Within revTPSS, GeO6Ti2 [C222] (remark: doubtful: the cell and its end members may not have kept one structure) is found to have a ΔE_mix vs. P6222 TiO2 and P6222 GeO2 of -20.30 meV atom⁻¹.